Within DFT-r2SCAN, a (211)-oriented CoFeMg surface in Imma, no. 74 is found to have an electron work function of 3.99 eV.